Q: What does DFT (r2SCAN) give for SnGe (space group P63/mmc, No. 194)?
A: The volume per atom is 24 A^3/atom.